[r2SCAN+rVV10] HgAsCl₃ in No. 14: cell volume per atom = 29 Å³ per atom
[r2SCAN+rVV10 with HSE06 band edges] RbDyS₂ (rubidium dysprosium sulfide) in No. 166, P dopant on a S site, optimal growth conditions for forming the defect: formation energy for E_F in the middle of the band gap = 1.36 eV
[r2SCAN+rVV10] MgHg3Te4 in Pmn21, (010) surface, ending in MgHgTe2 over Hg2Te2: Te surface-atom displacement along the outward normal, referenced to the slab center = 0.25 angstrom, Mg surface-atom displacement along the outward normal, referenced to the slab center = -0.73 angstrom, Hg surface-atom displacement along the outward normal, referenced to the slab center = -0.69 angstrom
[r²SCAN] La2O3 in P-3m1, Au migration by the interstitial mechanism, hexagonal, charge +1: ΔE_m for migration in the (0 0 1) plane = 0.48 eV, upper bound to the energy barrier for migration in three dimensions = 1.49 eV
[r2SCAN with HSE06 band edges] CZSiS (Cu₂ZnSiS₄) in No. 7, Zn vacancy (remark: further charges may be stable): charge-state transition level (1−/2−) referenced to the VBM = 0.49 eV, charge-state transition level (1−/2−) under the CBM = 2.57 eV
[HSE06] zinc-blende Si₀.₅Ge₀.₅ in No. 216, H interstitial defect next to a B dopant on a Si site, ordered arrangement of the alloy atoms (remark: B_Si–H_i(0) can rearrange into a lower defect; B_Si(-1) can rearrange into a lower defect): binding energy of the complex for Fermi level at the valence band maximum (energy released on pairing) = 0.90 eV, binding energy of the complex for Fermi level in the middle of the gap (energy released on pairing) = 0.79 eV, binding energy of the complex for Fermi level at the conduction band minimum (energy released on pairing) = -0.30 eV, binding energy of the complex for neutral defects (energy released on pairing) = 1.70 eV
[r2SCAN+rVV10] Mg₂HgZn₂Se₅ (magnesium mercury zinc selenide) in No. 119, (001) facet, terminated by a half layer of Hg over Se: surface energy per unit area = 0.3 J/m2
[HSE06] silver metasilicate (Ag₂SiO₃) in No. 19, P dopant on a Si site: charge-state transition level (1+/0) referenced to the VBM = 1.93 eV, charge-state transition level (1+/0) under the CBM = 0.09 eV
[r²SCAN] t-zirconium oxide, (001) facet, terminated by O over Zr: surface energy per unit area = 1.4 J/m2; vs experimental value: ZrO2 (tetragonal, P42/nmc): mean surface energy = 0.9 J/m² (nanostructure, surface enthalpy, nanocrystalline samples, area from XRD crystallite size, oxide melt solution calorimetry)
[HSE06] AgAlSeS in Cc, (11-1) surface, ending in Ag over S, from the bulk band edges: electron affinity (EA) = 3.7 eV
[HSE06] ZB indium(III) phosphide, Se dopant on a P site next to a P-on-In antisite: net magnetic moment of the defect with charge +2 = 1 Bohr magnetons, net magnetic moment of the defect with charge +1 = 0 Bohr magnetons
[r2SCAN with HSE06 band edges] MgSO₄·H₂O in No. 15, Mg vacancy: number of singly occupied orbitals in the +2 charge state = 0.00, number of singly occupied orbitals in the +1 charge state = 1, number of singly occupied orbitals in the 0 charge state = 0.00, number of singly occupied orbitals in the -1 charge state = 1, number of singly occupied orbitals in the -2 charge state = 0.00
[r2SCAN+rVV10 with HSE06 band edges] Ge4Se3S in P-1, interstitial S, in the growth that favours it most (remark: further charges may be stable): formation energy in the +2 charge state with the Fermi level at the valence band maximum = 1.51 eV, formation energy in the +1 charge state with the Fermi level at the valence band maximum = 1.91 eV, formation energy in the 0 charge state with the Fermi level at the valence band maximum = 1.74 eV, formation energy in the -2 charge state with the Fermi level at the valence band maximum = 3.73 eV
[HSE06] Ni0.125Mg0.875TiO3 in R-3, random alloy: computed energy band gap = 4.7 eV
[r2SCAN with HSE06 band edges] ordered Mg₀.₅Zn₀.₅O in No. 26, O vacancy, lattice site 2a (0 0.16 0.62), growth environment most favourable for its incorporation (remark: further charges may be stable): formation energy in the +2 charge state with the Fermi level at the valence band maximum = -2.69 eV, formation energy in the +1 charge state with the Fermi level at the valence band maximum = -0.35 eV, formation energy in the 0 charge state with the Fermi level at the valence band maximum = 1.87 eV
[r2SCAN with HSE06 band edges] ZnSb2O4 in P42/mbc, O vacancy, site 8h at 0.14 0.4 0, in the growth that favours it most (remark: further charges may be stable): formation energy in the +2 charge state with the Fermi level at the valence band maximum = -2.61 eV, formation energy in the +1 charge state with the Fermi level at the valence band maximum = -0.35 eV, formation energy in the 0 charge state with the Fermi level at the valence band maximum = 1.69 eV
[r2SCAN+rVV10 with HSE06 band edges] Ga2TeS2 in I41md, F on Te's site: number of singly occupied orbitals in the +1 charge state = 0.00, number of singly occupied orbitals in the 0 charge state = 1, number of singly occupied orbitals in the -1 charge state = 0.00
[r²SCAN] DyCu2Ge2 in I4/mmm, (001) surface, ending in Dy over Ge: E_vac − E_F = 2.4 eV
[HSE06] indium gallium zinc oxide (InGaZnO₄) in No. 10, F interstitial defect next to a Li dopant on a Zn site, ordered arrangement of the alloy atoms (remark: Li_Zn–F_i(0) can rearrange into a lower defect; Li_Zn–F_i can rearrange into a lower defect; F_i can rearrange into a lower defect): binding energy of the complex for neutral defects (energy released on pairing) = 0.64 eV
[r²SCAN] NbRh in Pmma, (101) surface, ending in Rh over Nb: Rh surface-atom displacement along the outward normal, referenced to the slab center = -0.17 angstrom
[r²SCAN] YRhIr in Imma, (011) surface, ending in half a plane of Rh over Y: E_vac − E_F = 2.8 eV
[r2SCAN+rVV10 with HSE06 band edges] Bi3SbTe6 in P21/m, Te vacancy, site 2e at 0.75 0.25 0.22 (remark: further charges may be stable): charge-state transition level (2+/0) referenced to the VBM = 0.64 eV, charge-state transition level (2+/0) under the CBM = 0.30 eV
[r²SCAN] Na₄B₂O₅ in No. 15, neutral B vacancy, B-rich limit: energy of formation with atoms fixed at their unrelaxed positions = 10.77 eV, change in total magnetization = 1 Bohr magnetons
[r2SCAN with HSE06 band edges] samarium(III) iodate (Sm(IO₃)₃) in No. 14, F dopant on an O site, Wyckoff 4e, x = 0.36, y = 0.66, z = 0.05: number of singly occupied orbitals in the +1 charge state = 0.00, number of singly occupied orbitals in the 0 charge state = 1, number of singly occupied orbitals in the -1 charge state = 0.00